Simulation summary

Calculations on a free-standing (101) film of 16 cation layers cut from polar orthorhombic (Pca21) Hf0.5Zr0.5O2 (polar axis c, Hf and Zr in alternate planes, bare) with r²SCAN+rVV10 (remark: not checked against measurements; it may have no barrier to the lower form; only metastable; the k-mesh can miss a band edge) yield an IE (positive polar face) of 2.61 eV, a VBM depth below the vacuum level of the negative polar face of 6.61 eV, an EA of the positively polarized surface of 1.83 eV, an electron affinity of the negative polar surface of 5.83 eV and a computed band-gap energy (counting any surface states) of 0.8 eV.
With r²SCAN+rVV10, we obtain for Ta_2/ML-MoSe<sub>2</sub> (ML = monolayer) (lowest-energy 3D or upright configuration) (remark: the program warned about an electronic state) a shortest intracluster Ta–Ta distance of 2.34 Å, a minimum distance to surface Se atoms of 2.46 Å, a net Bader charge of the cluster of 0.90 e, a Σm_Hirshfeld over the cluster atoms (spin only) of 1.3 μB and an adhesion energy relative to the free cluster frozen in its supported geometry (positive = bound) of 1.93 eV.
With TASK on r²SCAN geometries, we obtain for oxygen-doped BP (F-43m) with a dopant concentration of 6.7×10²⁰ atoms/cm³ (1.56% of the phosphorus replaced) (periodic dopant array, charge state q = 0, cell fixed to the undoped r2SCAN lattice, local symmetry 3m, no SOC) (remark: not checked against measurements) an electron–dopant scattering potential (rms matrix element × cell volume) for states 0.69 Å⁻¹ apart and 0.04 eV from the band edge of 94 eV Å³.
With DFT-HSE06, we obtain for the (Si<sub>B</sub>–V<sub>N</sub>) defect complex in h-BN (at the measured lattice, charge -1, spin 1/2, about C2 symmetry, nucleus: B with 2 N at 1.43 to 1.48 Å and 1 Si at 1.96 Å, 1.96 Å from the atom with the most spin, mean of 2 alike) (remark: in a test radical the isotropic part was over 25% off the all-electron value) an a<sub>iso</sub>(¹¹B) of 26.8 MHz and a ¹¹B anisotropic hyperfine constant b (A∥ = a + 2b) of 12.1 MHz.
With DFT-HSE06, we obtain for C on N's site next to N on O's site in Si2N2O (Cmc21) (charge -1, spin 1/2, about C1 symmetry, nucleus: N with 2 Si at 1.62 Å, part of the defect, 2.76 Å from the atom with the most spin) a N<sub>p</sub>↑ − N<sub>p</sub>↓ in the atom's PAW sphere of 0.061 electrons.
With DFT-r2SCAN, we obtain for one H atom captured by the N monovacancy in TiTaN<sub>2</sub> (I4<sub>1</sub>/amd) (H adjacent to 3 Ti and 3 Ta) (remark: the real crystal is probably full of vacancies, unlike this ideal one) a shortest hydrogen-titanium distance of 2.02 Å, a shortest hydrogen-tantalum distance of 2.03 Å and an off-center displacement of H from the vacancy at the nearest ideal N site of 0.03 Å.
Calculations on the etch step (*N)2Si(OH)2 + H3PO4(g) → (*N)Si(OH)2(OPO(OH)2)···*NH (H3PO4 adding across the Si-N back bond; once the site has reacted with 1 H2O; the site also has a dative bond to *NH2) on β-Si<sub>3</sub>N<sub>4</sub>(0001) with 6.0 × 10^14 cm⁻² NH<sub>2</sub> and 6.0 × 10^14 cm⁻² NH (cell area 1.50 nm²) with HSE06-D3(BJ)//r²SCAN+rVV10 (remark: not checked against measurements; other bonds change too) yield a ΔE (separated reactants → product, best site) of -1.95 eV.
Calculations on the point defect Sc<sub>Ta</sub> in Ta<sub>2</sub>C (P-3m1) with PBEsol on r²SCAN geometries (remark: not checked against measurements) yield a dissolution energy of Sc with elemental bulk Sc and Ta as reference states of 0.60 eV.
With DFT-HSE06, we obtain for the (W<sub>In</sub>–F<sub>i</sub>) defect complex in InGaZnO<sub>4</sub> (P2/m) (Ga and Zn ordered in rows, charge +1, spin 1/2, on the In site with 6 O at a mean 2.19 Å, about Cs symmetry, nucleus: Zn with 4 O at 1.96 to 2.05 Å, 3.52 Å from the atom with the most spin, mean of 2 alike) (remark: sensitive to the k-mesh) an eQV_zz/h (⁶⁷Zn) of 11.1 MHz, an EFG asymmetry parameter η of 0.22 and a ∫(ρ↑ − ρ↓) dV over the atom's Voronoi cell of 0.001 electrons.
Calculations on the reaction Si(CH3)(N(C(CH3)(NCH(CH3)2))(CH(CH3)2))* → SiN(C(CH3)(NCH(CH3)2))(CH(CH3)2)* + CH3* on Co(0001) with harmonic transition-state theory on rev-vdW-DF2 (remark: this method missed its lab check on barriers) yield a log10 of the forward rate constant in s⁻¹ at 200 °C of -3.9, a log10 of the forward rate constant in s⁻¹ at 300 °C of -1.1, a log10 of the forward rate constant in s⁻¹ at 400 °C of 0.9 and a log10(k<sub>rev</sub>/s⁻¹) at 300 °C, per site at unit coverages of 0.4.
With ωB97M-V/SMD//B3LYP-D4, we obtain for the aqueous MoO<sub>2</sub>(OH)-OMoO<sub>2</sub>OH + HF reaction (Mo–O cleavage, MoO<sub>3</sub> cluster model) (6 additional explicit H₂O, etchant at 1 mol L⁻¹, path starting with binding of the new group at the metal center) (remark: this method missed its lab check; includes the metal's uptake of water; the metal may hold too few waters; forms with a further bridge, which can be much lower, were left out) a Gibbs free energy change from the separated reactants to the product complex at 25 °C of 0.1 kJ/mol.
With ωB97M-V/C-PCM//B3LYP-D4, we obtain for the aqueous cleavage of the Hf-O bond of Hf(OH)3-OHf(OH)3 (a cluster model of HfO2) by H3PO4 (3 further explicit waters, etchant at 1 mol/L, an alternative to the lowest path found, a path on which the metal first binds the new group) (remark: this method missed its lab check; the metal has fewer neighbors than in many solids, so may react far more easily than its film; the metal may hold too few waters; ωB97M-V's barriers on metals are below measured ones; forms with a further bridge, which can be much lower, were left out) a free energy of activation ΔG<sub>act</sub> (25 °C, max. rise from reactants or any prior minimum) of 72.0 kJ/mol.
With DD-PBE0 on HSE06 geometries, we obtain for Hg on Si's site in 4H-SiC (P63mc) (4H polytype, charge +1, spin 3/2, on the hexagonal site of Si, about C3v symmetry, nucleus: Si with 4 C at 1.86 to 1.88 Å, 1.86 Å from the atom with the most spin, mean of 3 alike, the higher in isotropic coupling's size of 2 such) a ∫(ρ↑ − ρ↓) dV over the atom's Voronoi cell of 0.010 electrons.
With RPBE on rescaled r²SCAN geometries, we obtain for one Cl atom captured by the Al monovacancy in NbAl<sub>3</sub> (I4/mmm) (energetically preferred Al site, Cl adjacent to 4 Nb and 8 Al, includes forming the vacancy, Cl<sub>2</sub> gas as the chlorine source, removed atom going to pure aluminum) (remark: not checked against measurements) an E<sub>sol</sub> (no ZPE) of 3.19 eV and a solution energy including r2SCAN zero-point energy of 3.20 eV.
With PBEsol ΔSCF on r²SCAN+rVV10 geometries, we obtain for a surface Ir atom (bonded to 9 Ir, and to Cl and Si of the adsorbate; 0.1 Å above the adsorbate-free surface's top heavy atom) beside intact adsorbed SiCl2 on adsorbate-free Ir(111) (adsorption density 0.98 nm⁻²) (remark: its lab check passed, but had no case like this; at best metastable, as a reacted form is lower) an E<sub>B</sub>(Ir 4f7/2) (E<sub>F</sub> = 0, calibrated to one experimental line) of 60.52 eV and an Ir 4f7/2 binding energy shift relative to the substrate peak of -0.29 eV.
Calculations on a short-circuited metal-insulator-metal stack (metal: Pt(111), insulator: wurtzite Al<sub>0.67</sub>Sc<sub>0.33</sub>N(0001)) (8 cation planes thick, ordered alloy with zigzag chains of the rarer cation, fcc Pt strained to fit the film, abrupt single-domain model, with Sc in place of all the outermost cations at its top interface, polarized away from the top interface, planes counted from the interface that the polarization points away from) with r²SCAN+rVV10 (remark: not checked against measurements) yield an out-of-plane polar cation–anion displacement δ<sub>z</sub> in cation plane 1 of 0.56 Å, an out-of-plane polar cation–anion displacement δ<sub>z</sub> in cation plane 2 of 0.51 Å, an out-of-plane polar cation–anion displacement δ<sub>z</sub> in cation plane 3 of 0.49 Å, an out-of-plane polar cation–anion displacement δ<sub>z</sub> in cation plane 4 of 0.50 Å, an out-of-plane polar cation–anion displacement δ<sub>z</sub> in cation plane 5 of 0.50 Å and an out-of-plane polar cation–anion displacement δ<sub>z</sub> in cation plane 6 of 0.49 Å.
Calculations on the band of the antisymmetric N-C stretch of CH3 bonded to N (mixed with the rock of CH3 bonded to N; 2 modes per cell) at the reacting site after the step O-SiMe3* + SiH(NMe2)3 → O-SiH(NMe2)2* + SiMe3(NMe2) (earlier: SiMe3(NMe2) binds at O-H and loses NMe2 as HNMe2) on alpha-cristobalite SiO<sub>2</sub> (101) surface carrying 4.9 × 10¹⁴ single silanols/cm² (simulation cell of 1.6 nm²) with rev-vdW-DF2 (remark: not checked against measurements; the product may have lower forms) yield an integrated IR absorption intensity per cell, polarised along the surface normal of 21 km/mol.
With B3LYP-D4/C-PCM, we obtain for the first transition state in the aqueous cleavage of the Si-O bond of Si(CF3)(OH)2-OSiH3 (a cluster model of a low-k film or a silane's monolayer) by HF2⁻ (3 further explicit waters, etchant at 1 mol/L, associative path; at this point: Si-F forms) a r(Si–O_leaving) of 1.637 Å, an imaginary frequency magnitude of 132 cm^-1, an interatomic distance r(Si-F) for the developing bond of 2.220 Å and an entering group–reaction centre–leaving group angle of 82 degrees.
With rev-vdW-DF2 with spin-orbit coupling, we obtain for a bilayer of GaSe-type Ga2SeTe (Te-Ga-Ga-Se from the bottom) on SnSe2 in AbC BccB stacking (stacking order: bottom → top, anions: uppercase, in-plane lattices: strained to match) (remark: not checked against measurements; rough, as the gap is nearly or fully closed) a VB edge position at Γ relative to E<sub>vac</sub> on the upper side of -5.135 eV, a contribution of layer 1 from the bottom to the valence band maximum of 1 %, a contribution of layer 2 from the bottom to the valence band maximum of 99 %, a M-valley conduction band edge E<sub>c</sub> relative to the vacuum level on the upper side of -5.443 eV, a layer 1 contribution to the CBM (layers counted from the bottom) of 94 % and a layer 2 contribution to the CBM (layers counted from the bottom) of 6 %.
Calculations on the (Ge<sub>Ga</sub>–N<sub>i</sub>) defect complex in wurtzite GaN (spin-polarized, total moment 1 μB at charge state +1 and 0 μB at charge state 0) with DFT-r2SCAN (remark: the carrier changes its orbital on the way; from an extrapolated curve; such barriers missed their lab check, and real ones can be far lower) yield a classical hole trapping barrier from configuration-coordinate potential energy curves, defect charge 0 before capture of 0.09 eV.
Calculations on an In atom (bonded to 4 O; 3.35 Å from the defect) at interstitial H (charge -1; as a hydroxyl; nearest metals In at 2.4 Å, Ga at 2.6 Å, In at 2.6 Å, In at 2.7 Å and In at 2.8 Å) in amorphous In-Ga-O with In:Ga = 3:1 with HSE06 on r²SCAN geometries (remark: such values missed their lab check, which had only other elements; a learned potential made the glass; it may ionize in a larger cell; metals trap two of the electrons, and in HSE06 such forms are almost never as stable as charge +1) yield a C_Q(¹¹⁵In) of 219 MHz.
Calculations on an O atom (neighbours Ga at 1.83 Å (which has 4 O), Ga at 1.91 Å (5 O), Zn at 1.91 Å (4 O); 1.79 Å from the defect) at an O vacancy (charge +2; the missing O was bonded to 1 In, 1 Ga and 1 Zn; nearest metals Zn at 1.7 Å, Ga at 1.9 Å, In at 2.3 Å, Ga at 3.5 Å and Ga at 3.8 Å) in a-InGaZnO (In:Ga:Zn = 2:3:1) (spectrum broadened by 1 eV, photon energies calibrated using the experimental ZnO peak) with LAK with a full core hole on r²SCAN geometries (remark: such values missed their lab check; a learned potential made the glass) yield a rising-edge energy at 0.25 Mb in the O K-edge absorption spectrum of 532.21 eV, a spectral centroid E<sub>c</sub> of the oxygen K-edge absorption in the range 528 to 548 eV of 538.66 eV, an O K-edge NEXAFS peak position (1st of 3) of 534.9 eV, an O K-edge XAS peak position (peak 2 of 3) of 538.0 eV and a hν at O K-edge XAS peak 3 of 3 of 546.4 eV.
Calculations on gaseous La(allyl)3 (name: tris(allyl)lanthanum) with r²SCAN-D4//ωB97X-D3(BJ) (remark: not checked against measurements) yield a first vertical ionization energy of 6.80 eV, an adiabatic ionisation energy of 6.67 eV, an adiabatic EA of 0.47 eV and a VDE (anion) of 0.56 eV.
Calculations on the first intermediate in the aqueous cleavage of the Ta-O bond of TaO(OH)2-OTaO(OH)2 (a cluster model of Ta2O5) by F⁻ (6 further explicit waters, etchant at 1 mol/L, a path on which the metal first binds the new group; at this point: with the bond whole and a new group other than water on the metal) with ωB97M-V/SMD//B3LYP-D4 yield a Wiberg bond index of the Ta–O bond to the leaving group of 0.73, an IAO net charge q(Ta) of the central atom of 2.01 e, a leaving O atom charge (IAO) of -0.81 e and a Wiberg index of the Ta–F bond just formed of 0.57.
With G0W0@ωB97X-D3(BJ)//ωB97X-D3(BJ), we obtain for gaseous VCl3(OEt) (name: trichloro(ethoxo)vanadium) (remark: not checked against measurements) an IE of occupied level 13, numbered from the top with degenerate levels merged of 13.4 eV, an IE of occupied level 14, numbered from the top with degenerate levels merged of 13.6 eV, an IE of occupied level 15, numbered from the top with degenerate levels merged of 14.3 eV, an IE of occupied level 16, numbered from the top with degenerate levels merged of 14.5 eV, an IE of occupied level 17, numbered from the top with degenerate levels merged of 15.3 eV and an IE of occupied level 18, numbered from the top with degenerate levels merged of 15.3 eV.
Calculations on an In atom (bonded to 5 O at 2.03 to 2.53 Å) in a-InGaZnO (In:Ga:Zn = 2:1:2) (quenched structure 7, no defects) with LAK on r²SCAN geometries (remark: such values missed their lab check, which had only other elements; a learned potential made the glass) yield a C_Q(¹¹⁵In) of -196 MHz.
With LAK on r²SCAN geometries, we obtain for a Zn atom (bonded to 4 O; 3.55 Å from the defect) at an O vacancy (charge 0; the missing O was bonded to 4 Zn; nearest metals Zn at 1.5 Å, Zn at 1.8 Å, Zn at 1.9 Å, Zn at 2.5 Å and Zn at 3.3 Å) in amorphous Ga-Zn-O with Ga:Zn = 1:5 (remark: such values missed their lab check; a learned potential made the glass) a ⁶⁷Zn quadrupole coupling C_Q (eQV_zz/h) of 16.9 MHz.
Calculations on the reaction SiI2N(CH3)2* → SiIN(CH3)2* + I* on Si/Ti-terminated C54-TiSi2(131) (axes a < b < c) with RPBE//rev-vdW-DF2 (remark: an adsorbate has partly split; no saddle was found on the path) yield a peak energy of the proposed reaction pathway with respect to the adsorbed reactant of 0.00 eV.
With transition-state theory on r²SCAN+rVV10, we obtain for a single Au atom adsorbed on the Cu(100) surface at a biaxial tensile strain of 3% (remark: not checked against measurements) a single-path hopping rate in the most favourable direction at 25 °C of 15 s⁻¹, a single-path hopping rate in the most favourable direction at 100 °C of 2600 s⁻¹, a single-path hopping rate in the most favourable direction at 250 °C of 930000 s⁻¹ and a single-path hopping rate in the most favourable direction at 400 °C of 2.4e+07 s⁻¹.
With DFT-r2SCAN, we obtain for Na migration by the vacancy mechanism in TaN (P-6m2) (on Ta's site, paired with a vacancy of Ta) (remark: not checked against measurements; a structure wasn't relaxed in its final electronic state; activation energies built on it missed their lab check) an in-plane migration barrier, (001) plane of 3.18 eV, an upper bound on the migration barrier for three-dimensional diffusion of 4.66 eV and a peak energy of the highest impurity–vacancy exchange step, measured from the most strongly bound impurity–vacancy pair of 0.76 eV.
Calculations on one additional B atom incorporated in an amorphous Ti<sub>60</sub>Ni<sub>40</sub> matrix (in one cell, at the highest saddle of the easiest endless path, with nearby atoms Ni 1.90, Ni 1.92, Ti 2.19, Ti 2.31, Ti 2.40, Ti 2.41 Å away, without zero-point energy) with RPBE on rescaled r²SCAN geometries (remark: not checked against measurements; a site's energy may be too low, if the glass itself settled; a most stable site has a host atom moved to another place, and a lower one may have been missed; a learned potential made the glass) yield an E<sub>a</sub> for diffusion of 1.56 eV.
Calculations on a near-interface Si dangling bond (back bonds to two Si, one O) with Cl added, HfO<sub>2</sub>/SiO<sub>2</sub> on Si(001) (d = 0.5 Å into Si, interface 4: lower Si(001)/SiO<sub>2</sub>) with HISS (remark: one site in one model; the site was built around H, so may be tight; a lower structure may be missing; not checked against measurements) yield a passivation energy relative to Cl<sub>2</sub> molecules (negative if exothermic) with the Fermi level at Si midgap of -3.19 eV and a defect passivation energy with HCl as the reactant and 1/2 H<sub>2</sub> as the byproduct (Fermi energy at the center of the silicon bandgap, negative if exothermic) of -2.17 eV.